Cl5 Pu1 Rb2 in No. 62 was studied in r2SCAN+rVV10, where its nearest neighbours (Pu–Cl) equals 2.73 Å and its nearest neighbours (Rb–Cl) equals 3.23 Å.
Within r2SCAN meta-GGA, B6 Co21 Sb2 in No. 225 is found to have a nearest neighbours (Co–B) of 2.06 Å, a nearest neighbours (Co–Co) of 2.39 Å and a nearest neighbours (Co–Sb) of 2.43 Å.
Within r2SCAN meta-GGA, Al1 Ga2 La1 Pd4 in No. 166 is found to have a nearest neighbours (Pd–Al) of 2.48 Å, a nearest neighbours (Pd–Ga) of 2.54 Å and a nearest neighbours (La–Pd) of 3.14 Å.
Ga2 La2 Ni1 in No. 12 was studied in r2SCAN meta-GGA, where its nearest neighbours (Ni–Ga) equals 2.45 Å and its nearest neighbours (La–Ni) equals 2.88 Å.
P5 Sb1 Y7 in No. 63 was studied in r2SCAN+rVV10, where its nearest neighbours (Y–P) equals 2.69 Å and its nearest neighbours (Y–Sb) equals 3.05 Å.
Ga1 La1 in No. 221 was studied in r2SCAN meta-GGA, where its nearest neighbours (La–Ga) equals 3.27 Å.
Within r2SCAN+rVV10, Na3PaPu2Te6 in C2/m is found to have a nearest neighbours (Pa–Te) of 3.11 Å, a nearest neighbours (Pu–Te) of 3.17 Å and a nearest neighbours (Na–Te) of 3.21 Å.
Mg8RuZn2 in C2/m was studied in r2SCAN meta-GGA, where its nearest neighbours (Mg–Ru) equals 2.70 Å, its nearest neighbours (Mg–Zn) equals 2.76 Å and its nearest neighbours (Mg–Mg) equals 2.88 Å.